First-principles data

Task: estimate the rev-vdW-DF2 result for a neutral As interstitial in B6P5As (Cm) (24-atom cell, from the pure elements) (remark: doubtful: it includes the strain energy of another functional's geometry).
Answer: defect formation enthalpy ΔH$_{f}$ 8.82 eV

Q: What does HSE06 hybrid DFT give for a neutral Nb vacancy in NbNiSi (Imma) (36-atom cell, from the pure elements) (remark: doubtful: it includes the strain energy of another functional's geometry)?
A: The defect formation enthalpy ΔH$_{f}$ is 3.20 eV.

Q: What does r2SCAN+rVV10 give for the neutral S vacancy (site 1 of 2) in Cd$_{3}$S$_{2}$Te (P3m1, trigonal) (24-atom simulation cell, with respect to the elemental phases)?
A: The defect formation enthalpy ΔH$_{f}$ is 3.09 eV.

Q: What does HSE06 hybrid DFT give for the neutral Ga vacancy in GaInMg$_{2}$ (P4/mmm, tetragonal) (32-atom simulation cell, with respect to the elemental phases) (remark: doubtful: it includes the strain energy of another functional's geometry)?
A: The defect formation enthalpy ΔH$_{f}$ is 0.64 eV.

Task: estimate the r2SCAN+D3(BJ) result for a neutral S vacancy in Hf3TiS2Se6 (C2/m) (36-atom cell, from the pure elements).
Answer: defect formation enthalpy ΔH$_{f}$ 3.78 eV

Q: What does rVV10 give for neutral S on the As site in AsS (C2/m, monoclinic) (supercell size: 36 atoms, chemical potential limit: As-rich)?
A: The defect formation enthalpy ΔH$_{f}$ is 1.35 eV.

Q: What does HSE06 hybrid DFT give for a neutral Co vacancy in NbCoP (P31m) (27-atom cell, from the pure elements) (remark: doubtful: it includes the strain energy of another functional's geometry)?
A: The defect formation enthalpy ΔH$_{f}$ is 0.84 eV.

Q: What does r2SCAN meta-GGA give for neutral In on the Mg site in AlInMg (I4mm, tetragonal) (27-atom simulation cell, with respect to the elemental phases) (remark: doubtful)?
A: The defect formation enthalpy ΔH$_{f}$ is 0.25 eV.

Q: What does DFT (PBEsol) give for the neutral P vacancy (next to 2 Mo, 1 P and 2 W) in As$_{3}$Mo$_{2}$P$_{5}$W$_{2}$ (Cm, monoclinic) (36-atom simulation cell, with respect to the elemental phases)?
A: The defect formation enthalpy ΔH$_{f}$ is 3.77 eV.

Q: What does BEEF-vdW give for neutral Co on the Mg site in CCoMgNi$_{2}$ (P4/mmm, tetragonal) (30-atom simulation cell, with respect to the elemental phases) (remark: doubtful: it includes the strain energy of another functional's geometry)?
A: The defect formation enthalpy ΔH$_{f}$ is 1.77 eV.

Q: What does PET-OMat-S (machine-learned potential) give for the neutral Mg vacancy (site 2 of 3) in CdMgS$_{2}$ (P3m1, trigonal) (48-atom simulation cell, with respect to the elemental phases)?
A: The defect formation enthalpy ΔH$_{f}$ is 5.08 eV.

Q: What does r2SCAN meta-GGA give for a neutral Zn-on-Pt antisite in ScPt2Zn (P4/mmm) (32-atom cell, from the pure elements)?
A: The defect formation enthalpy ΔH$_{f}$ is 1.59 eV.

Q: What does BLYP give for the neutral O vacancy in Ba$_{3}$MgO (Pm-3m, cubic) (40-atom simulation cell, with respect to the elemental phases) (remark: doubtful: it includes the strain energy of another functional's geometry)?
A: The defect formation enthalpy ΔH$_{f}$ is 6.76 eV.

Q: What does HSE06 hybrid DFT give for a neutral Cu interstitial in CuF$_{6}$MgNa (P312, trigonal) (27-atom simulation cell, with respect to the elemental phases) (remark: doubtful: it includes the strain energy of another functional's geometry)?
A: The defect formation enthalpy ΔH$_{f}$ is -3.07 eV.

Q: What does rMS-RPBEl give for the neutral Ni vacancy (site 4 of 4) in Al$_{6}$CoNi$_{4}$Rh (Pmm2, orthorhombic) (24-atom simulation cell, with respect to the elemental phases) (remark: doubtful: it includes the strain energy of another functional's geometry)?
A: The defect formation enthalpy ΔH$_{f}$ is 1.13 eV.

Q: What does DFT (PBEsol) give for a neutral Si-on-Hf antisite in HfCoSi (Pnma) (24-atom cell, from the pure elements)?
A: The defect formation enthalpy ΔH$_{f}$ is 2.96 eV.

Q: What does PET-OMat-S (machine-learned potential) give for a neutral Co vacancy (next to 9 Co and 5 Fe) in FeCo3 (P4/nmm) (32-atom cell, Fe-rich)?
A: The defect formation enthalpy ΔH$_{f}$ is 1.43 eV.

Q: What does r2SCAN meta-GGA give for the neutral Pd vacancy (site 3 of 3) in MnPd$_{5}$ (Amm2, orthorhombic) (supercell size: 36 atoms, chemical potential limit: Pd-rich) (remark: doubtful: it includes the strain energy of another functional's geometry)?
A: The defect formation enthalpy ΔH$_{f}$ is 1.18 eV.

Task: estimate the r2SCAN meta-GGA result for a neutral K vacancy in K2HfTaO6 (Fm-3m) (40-atom cell, from the pure elements).
Answer: defect formation enthalpy ΔH$_{f}$ 5.22 eV

Q: What does r2SCAN+SOC give for the neutral Sc vacancy in InPt$_{2}$ScSr (I-4m2, tetragonal) (25-atom simulation cell, with respect to the elemental phases) (remark: doubtful: it includes the strain energy of another functional's geometry)?
A: The defect formation enthalpy ΔH$_{f}$ is 2.26 eV.

Task: estimate the HSE06 hybrid DFT result for the neutral Pd vacancy in BCaNi$_{3}$Pd (P6/mmm, hexagonal) (36-atom simulation cell, with respect to the elemental phases) (remark: doubtful: it includes the strain energy of another functional's geometry).
Answer: defect formation enthalpy ΔH$_{f}$ 1.69 eV

Task: estimate the r2SCAN meta-GGA result for a neutral Ag-on-Sn antisite in Ag5In2Sn (Pmmm) (32-atom cell, from the pure elements).
Answer: defect formation enthalpy ΔH$_{f}$ -0.40 eV

Q: What does HSE06 hybrid DFT give for the neutral Rh vacancy in PdRhV$_{6}$ (Pm-3, cubic) (32-atom simulation cell, with respect to the elemental phases) (remark: doubtful: it includes the strain energy of another functional's geometry)?
A: The defect formation enthalpy ΔH$_{f}$ is 5.22 eV.

Task: estimate the WC result for a neutral O vacancy (site 4 of 5) in Y6TaNbO14 (C2/m) (44-atom cell, from the pure elements) (remark: doubtful: it includes the strain energy of another functional's geometry).
Answer: defect formation enthalpy ΔH$_{f}$ 6.98 eV

Task: estimate the HSE06 hybrid DFT result for a neutral Hf vacancy in HfNbZn2 (P4/mmm) (32-atom cell, from the pure elements) (remark: doubtful: it includes the strain energy of another functional's geometry).
Answer: defect formation enthalpy ΔH$_{f}$ 2.88 eV

Task: estimate the DFT (PBEsol) result for neutral Tl on the Te site (8-fold site) in Te$_{3}$Tl$_{5}$ (I4/mcm, tetragonal) (supercell size: 32 atoms, chemical potential limit: Tl-rich).
Answer: defect formation enthalpy ΔH$_{f}$ 0.01 eV

Task: estimate the DFT (PBEsol) result for a neutral Al vacancy (next to 5 Al, 8 Cu and 1 Ti) in TiCu7Al5 (C2) (26-atom cell, from the pure elements).
Answer: defect formation enthalpy ΔH$_{f}$ 2.36 eV

Q: What does r2SCAN meta-GGA give for the neutral He interstitial in Bi$_{2}$O$_{3}$ (Pbcn, orthorhombic) (supercell size: 40 atoms, chemical potential limit: Bi-rich)?
A: The defect formation enthalpy ΔH$_{f}$ is 0.77 eV.

Task: estimate the r2SCAN meta-GGA result for a neutral Ga-on-Pt antisite in Zr4PtGa3 (Pmm2) (32-atom cell, from the pure elements).
Answer: defect formation enthalpy ΔH$_{f}$ 0.89 eV

Task: estimate the HSE06 hybrid DFT result for a neutral Se interstitial in Y5SiSe5 (P-1) (33-atom cell, from the pure elements) (remark: doubtful: it includes the strain energy of another functional's geometry).
Answer: defect formation enthalpy ΔH$_{f}$ 0.61 eV

Q: What does r2SCAN meta-GGA give for a neutral Al-on-Mg antisite (site 1 of 2) in Mg3AlB8 (P6/mmm) (48-atom cell, from the pure elements)?
A: The defect formation enthalpy ΔH$_{f}$ is 0.04 eV.

Task: estimate the r2SCAN meta-GGA result for neutral Hf on the In site in FeHfInRh (F-43m, cubic) (32-atom simulation cell, with respect to the elemental phases).
Answer: defect formation enthalpy ΔH$_{f}$ -0.41 eV